Calculated properties

Task: estimate the PBEsol ΔSCF on r²SCAN+rVV10 geometries result for a surface O atom (bonded to H and Si; donating an H bond to Br; 1.3 Å below the adsorbate-free surface's top heavy atom) beside reacted HBr (split into CH3Br (with CH3 from the slab, with no bond to the surface) and H (on O)) on low-cristobalite SiO2(101) covered with OCH3 at an areal density of 4.9 nm⁻² (at a coverage of 0.61/nm²) (remark: its lab check passed, but had no case like this; other products may be lower).
Answer: core-level O 1s binding energy (from the vacuum level of the adsorbate-free surface, calibrated to one measured line) 537.11 eV and core-level O 1s binding-energy shift (relative to the substrate's own line) 0.25 eV